formula  symmetry  theory  bulk elastic modulus [GPa]
Zr2RuGe  P2_1/m  SevenNet-0 (machine-learned potential)  123